LAK on r²SCAN geometries run on amorphous mixed oxide of indium, gallium and zinc in the atomic proportions 1:1:2, Zn atom (bonded to 4 O; 2.39 Å from the defect) at interstitial H (charge -1; as a hydroxyl; nearest metals Zn at 2.4 Å, Zn at 2.4 Å, Zn at 2.5 Å, Zn at 2.8 Å and In at 2.9 Å) (remark: such values missed their lab check; a learned potential made the glass; it may ionize in a larger cell; metals trap two of the electrons, and in HSE06 such forms are almost never as stable as charge +1; includes a lasting rearrangement of the glass) finished: ⁶⁷Zn quadrupole coupling C_Q (eQV_zz/h) = -21.1 MHz
PBEsol ΔSCF on r²SCAN+rVV10 geometries run on (101)-oriented α-cristobalite SiO₂ with a single-silanol surface concentration of 4.9 × 10¹⁴ cm⁻², surface O atom (bonded to Si, and to Zr of the adsorbate; 0.2 Å above the adsorbate-free surface's top heavy atom) beside the adsorbed product of the step O-Zr(MeCp)2(OMe)* + O3 → O-Zr(MeCp)(OMe)(MeCpO3)* (earlier: Zr(MeCp)2Me(OMe) binds at O-H and loses Me as CH4), adsorbate coverage of 0.61 per nm² (remark: its lab check passed, but had no case like this; the product may have lower forms) finished: O 1s core ionization energy (relative to the vacuum level of the surface with no adsorbate, calibrated using one experimental peak) = 537.06 eV, O 1s binding energy shift relative to the substrate peak = -0.89 eV
DFT-r2SCAN run on Ta (P42/mnm), Ir migration by the interstitial mechanism (remark: this method missed its lab check) finished: E_saddle,max − E_sub = 4.54 eV
HSE06 on r²SCAN geometries run on amorphous mixed oxide of indium, gallium and zinc in the atomic proportions 2:3:1, O atom (bonded to 4 In at 2.10 to 2.24 Å), pristine, quenched model 5 (remark: such values missed their lab check; a learned potential made the glass) finished: oxygen-17 quadrupolar coupling C_Q = -1.47 MHz
DFT-r2SCAN run on amorphous In-Ga-Zn oxide (In:Ga:Zn = 5:1:6), O atom (bonded to 3 In and 1 Zn; 3.54 Å from the defect) at interstitial H (charge +1; as a hydroxyl; nearest metals Zn at 2.4 Å, In at 2.5 Å, In at 2.6 Å, In at 2.7 Å and In at 3.0 Å) (remark: not checked against measurements; a learned potential made the glass; the structure isn't a minimum in HSE06; without the cell's charged background, about 0.2 eV higher per unit of positive charge; with the core hole its sign may differ) finished: initial-state O 1s core-level binding energy shift relative to the O average in the defect-free film = -0.01 eV, O 1s binding energy shift without final-state effects, relative to the same atom in the absence of the defect = 0.24 eV
B2GP-PLYP-D3(BJ)//ωB97X-D3(BJ) run on the gas-phase dissociative ionization e⁻ + W(NtBu)(NMe2)2 → W(NtBu)(NMe2) + NMe2⁺ (rearranged) + 2 e⁻ (remark: not checked against measurements; a ground state's spin is unsure) finished: reaction threshold energy from thermochemistry at 0 K = 10.12 eV
DFT-HSE06 run on beta-Ga2O3 (C2/m), interstitial As, charge +5 finished: on-site force constant of As along the softest direction = 33.2 eV/Å², on-site force constant of As along the intermediate principal axis = 34.4 eV/Å², maximum principal value of the onsite force-constant tensor Φii of the arsenic atom = 45.6 eV/Å²
DFT-HSE06 run on O vacancy with added H and OH near the interface of SiO2 on Si(001) (model 3), at a depth of 5.6 Å in amorphous SiO₂ from interface 1 (remark: one site in one model; a lower structure may be missing; not checked against measurements) finished: passivation energy with atoms taken from or released to H₂ and O₂ molecules, EF at mid-gap of Si (negative exothermic) = -4.84 eV, passivation reaction energy (negative if exothermic) from H2O (Fermi level at mid-gap of Si) = -2.22 eV
RPBE//rev-vdW-DF2 run on Ni(dmap)2 adsorbed on Ni/Si-terminated NiSi(111) precovered with 2.6 H per nm², 1.54 nm² cell, dmap: 1-dimethylamino-2-propoxide (remark: the same calculation in rev-vdW-DF2 missed its lab check on clean surfaces; an adsorbed state may be short-lived) finished: weakening of adsorption relative to the clean surface (positive if weaker) = 0.85 eV
CCSD(T)//ωB97X-D3(BJ) run on gas-phase dissociative electron attachment e⁻ + Ni(MeCp)F → NiF + MeCp⁻ (remark: not checked against measurements) finished: reaction threshold energy from thermochemistry at 0 K = 2.33 eV
LAK on r²SCAN geometries run on amorphous mixed oxide of indium, gallium and zinc in the atomic proportions 1:4:1, Ga atom (neighbours O at 1.80, 1.84, 1.88 and 1.90 Å; nearest metal Ga at 2.87 Å; 1.88 Å from the defect) at an O vacancy (charge +2; the missing O was bonded to 2 Ga and 1 Zn; nearest metals Ga at 1.9 Å, Zn at 2.1 Å, Ga at 2.6 Å, Ga at 3.4 Å and Ga at 3.4 Å) (remark: such values missed their lab check; a learned potential made the glass; includes a lasting rearrangement of the glass) finished: C_Q(⁷¹Ga) = 27.4 MHz, η (EFG) = 0.44
DFT (LDA) run on neodymium-doped TiO₂ anatase with interstitial hydrogen (1 Nd in place of Ti and 1 H_int in 16 formula units), most stable configuration found, fully relaxed, Pm symmetry, ideal anatase axes, a ≤ b (remark: the same calculation in r2SCAN+rVV10 missed its lab check) finished: a-axis soft-mode frequency = 265 cm-1, soft-mode frequency along the b axis = 245 cm-1, soft-mode wavenumber along c = 330 cm-1, Δε_soft/ε_ion along a = 0.19, relative weight of the soft mode in the phonon part of the permittivity (E ∥ b) = 0.13, soft-mode fraction of the ionic dielectric constant along c = 0.13
B3LYP-D4/C-PCM run on the aqueous oxidation of the Ge-Ge bond of Ge(GeH3)3-GeH3 (a cluster model of germanium) by H2O2 with HF, 3 further explicit waters, etchant at 1 mol/L, its parts already together, one-step oxidation (remark: this method missed its lab check; B3LYP-D4 and ωB97M-V disagree, so the saddle may be misplaced; ωB97M-V's barriers for Ge and SiGe are far above those from measured etch rates) finished: Gibbs free energy rise ΔG (25 °C, between the two barrier-defining points of ωB97M-V) = 131.9 kJ/mol
a mean-field microkinetic model on optB88-vdW//rev-vdW-DF2 (worse than guessing on published processes) run on thermal atomic layer deposition of ruthenium on Ru(10-11) from (2,4-dimethylpentadienyl)(ethylcyclopentadienyl)ruthenium and then O₃, doses: 10 Pa for 2 s then 100 Pa for 10 s, with 5 s purges, dmpd: 2,4-dimethylpentadienyl (remark: this model missed its lab check; the model has no sink for the precursor's carbon, so any that stays limits growth; saturation is unsure, as dense layers rebuild the surface) finished: T_min of the ALD window (scan range 50–400 °C) = 200 °C
rev-vdW-DF2 run on Mo(111) surface bearing a layer of atomic F, 5.8 F/nm² (remark: this method missed its lab check on pure metals; metastable, as a structure with another adatom moved lies lower) finished: reaction energy per F atom for HF(g) → F* + ½ H₂(g), negative if exothermic = -1.58 eV
DFT-HSE06 run on SiO2 on the polar faces of GaN, O atom (bonded to 1 Si at 1.65 Å and 2 Ga at 1.98 to 2.00 Å; 3.0 Å from the defect's centre; 0.6 Å into the amorphous SiO2 from the interface at the Ga face (0001) of GaN) at an N vacancy with added O (charge +1; 1.3 Å into the GaN from the interface at the Ga face (0001) of GaN) in a stack (remark: one small model of the interface) finished: ground-state O partial charge from intrinsic atomic orbitals = -0.80 e
DFT-HSE06 run on a Ga vacancy near the interface of Al2O3 on As-terminated In0.5Ga0.5As(001), 2.4 Å into the In0.5Ga0.5As from interface 2, the lower As-terminated (001) face of In0.5Ga0.5As against Al2O3, at a site bonded to 4 As (remark: one site in one model; the defect moves or rebonds away from this site) finished: net spin polarization N↑ − N↓ in charge state -1 = 0.00 Bohr magnetons, smallest As-As interatomic distance across the vacant site (charge state -1) = 2.47 angstrom
HSE06 on r²SCAN geometries run on amorphous mixed oxide of indium, gallium and zinc in the atomic proportions 2:1:3, O atom (bonded to 2 In and 1 Ga; 3.54 Å from the defect) at interstitial H (charge +1; as a hydroxyl; nearest metals Zn at 2.4 Å, In at 2.5 Å, Zn at 2.7 Å, In at 2.7 Å and Ga at 3.0 Å) (remark: such values missed their lab check; a learned potential made the glass; includes a lasting rearrangement of the glass) finished: oxygen-17 quadrupolar coupling C_Q = 5.56 MHz
transition-state theory on RPBE with r²SCAN+rVV10's prefactor run on Si adatom on Al(100) (remark: the same calculation in r2SCAN+rVV10 missed its lab check on barriers; may be too low, as the atom has already sunk at this saddle; the prefactor is assumed, and may be tenfold off) finished: site-exchange rate per path with a top-layer atom, 25 °C = 770000 s⁻¹, site-exchange rate per path with a top-layer atom, 100 °C = 1.8e+07 s⁻¹, site-exchange rate per path with a top-layer atom, 250 °C = 6.6e+08 s⁻¹, site-exchange rate per path with a top-layer atom, 400 °C = 4.9e+09 s⁻¹
r²SCAN+rVV10 run on a single Pt adatom on monolayer 1T-HfS2 (remark: this method missed its lab check on barriers) finished: lowest hopping diffusion barrier = 0.607 eV
HISS run on B on Si's site with added H near the interface of pseudomorphic Si0.75Ge0.25 on Si(001), 7.5 Å into the Si from interface 1 (remark: one site in one model; not checked against measurements) finished: Eb vs. free H atom (EF = EV of Si₀.₇₅Ge₀.₂₅, positive when bound) = 2.27 eV, E_bind(H) (isolated-atom reference, exothermic positive, EF at midgap of Si₀.₇₅Ge₀.₂₅) = 1.69 eV, binding energy relative to an isolated H atom with the Fermi level at the conduction band minimum of Si₀.₇₅Ge₀.₂₅ (positive = bound) = 1.10 eV
DFT-HSE06 run on α-GaN, B-Fe pair (B_Ga–Fe_Ga), charge -1, spin 2, about C1 symmetry, nucleus: Ga with 4 N at 1.91 to 1.97 Å, 3.19 Å from the atom with the most spin finished: ⁶⁹Ga quadrupolar coupling constant CQ = -11.9 MHz, quadrupole asymmetry parameter = 0.33, Voronoi atomic spin population ρ = 0.007 electrons, s-projected spin magnetization within the atom's PAW sphere = 0.002 electrons, local p-channel spin population (PAW-sphere projection) = 0.002 electrons, d contribution to the site's PAW-sphere spin magnetisation = 0.002 electrons
r²SCAN molecular dynamics run on initially bare TiN(100), after 11.2 exchanges per nm² of N for 2 O, one impact of a neutral 25 eV Ar atom, incident along the normal, aimed at a point 0.1 Å from the highest Ti atom, on a line that passes 0.10 Å from Ti at the top and 1.69 Å from O 0.4 Å above the top, slab at 0 K, depths below the host's highest atom, negative above it (remark: one trajectory, not a mean) finished: kinetic energy (KE) of the bombarding particle after 1.2 fs = 25.02 eV, kinetic energy (KE) of the bombarding particle after 7.1 fs = 25.02 eV, kinetic energy (KE) of the bombarding particle after 13 fs = 24.98 eV, kinetic energy (KE) of the bombarding particle after 18.9 fs = 24.18 eV, kinetic energy (KE) of the bombarding particle after 26.2 fs = 13.25 eV, kinetic energy (KE) of the bombarding particle after 28.8 fs = 5.23 eV
a mean-field microkinetic model on optB88-vdW//rev-vdW-DF2 (worse than guessing on published processes) run on thermal ALD of CuAl2 on Al/Cu-terminated θ-CuAl2(101) from [CuI]3, then Al(CH3CH(CH2)CH3)3, doses: 10 Pa for 2 s then 100 Pa for 10 s, with 5 s purges (remark: this model missed its lab check; growth may be false or begin too cold, as the functionals may put it too far downhill; growth from the precursor alone may be false; saturation is unsure, as dense layers rebuild the surface; self-limited growth, off the film's composition) finished: net growth per cycle (GPC) of Al at 100 °C = 2.0 atoms/nm², net growth per cycle (GPC) of Cu at 100 °C = 14 atoms/nm²